[r2SCAN+rVV10] Mg3In2O6 [R3m, rhombohedral], zinc incorporated on the indium sublattice (Zn_In) (5-fold site), 1 of 6 replaced: net spin magnetic moment per cell = 1 μB, highest spin moment of any atom = 0.651 μB
[HSE06] NaCl-type neptunium monotelluride, tantalum incorporated on the neptunium sublattice (Ta_Np), 1 of 16 replaced: net spin magnetic moment per cell = 63.35 μB, highest spin moment of any atom = 4.061 μB
[revTPSS] pseudowollastonite-type strontium metasilicate, indium incorporated on the silicon sublattice (In_Si) (site 1 of 2), 1 of 6 replaced: net spin magnetic moment per cell = 0.997 μB, highest spin moment of any atom = 0.156 μB
[GGA-PBEsol] CsRbBrI [P4/mmm], Te substituting for I, 25% Te: net spin magnetic moment per cell = 1 μB, highest spin moment of any atom = 0.416 μB